Task: estimate the harmonic transition-state theory on r2SCAN+rVV10//rev-vdW-DF2 result for Al(CH3)2Cl* → Al(CH3)Cl* + CH3* on F-precovered, Al-terminated Al3Ti(110) (15.0 F/nm²) (lateral cell area: 1.4 nm²) (remark: the same calculation in rev-vdW-DF2 missed its lab check on clean surfaces' barriers; the surface itself rearranges; the layer rearranges into a higher form than its reference, and a lower one may exist; the layer has a lower arrangement that the search missed; the barrier may be too high, as the path starts above the reactants' lowest state; may include a further rebuilding of the surface; may be too fast, as any rise to the separated fragments isn't counted).
Answer: log10 k_fwd (s⁻¹) at 200 °C -2.8, log10 k_fwd (s⁻¹) at 300 °C -0.2 and log10 k_fwd (s⁻¹) at 400 °C 1.7

Task: estimate the PBEsol result for the band of the Ir-C stretch of CH3 bonded to Al and Ir (one mode per cell) at the reacting site before the step Cl* + AlMe2* → AlMe2Cl (earlier: AlMe2Cl monomer dissociates at its bond to Cl) on bare iridium (111) substrate (A_cell = 1.0 nm²) (remark: not checked against measurements).
Answer: IR band intensity per simulation cell (electric field along the surface normal) 0.6 km/mol

Task: estimate the optB86b-vdW on r2SCAN geometries result for Ir_i diffusion in hexagonal NbN [P-6m2] (remark: not checked against measurements).
Answer: migration energy in the (001) plane 1.83 eV, upper bound on the barrier to 3D long-range migration, E_m 2.80 eV and solution energy at the highest saddle point, relative to bulk Ir 13.01 eV

Q: What does DD-r2SCAN give for a La_Hf center in tetragonal HfSiO4 [I4_1/amd] (overall spin moment 1 μB when the defect charge is 0, 0 μB when it is -1) (remark: such values missed their lab check)?
A: The spectral width of the emission at T = 0 K (e⁻ capture, initial q = 0) is 0.64 eV.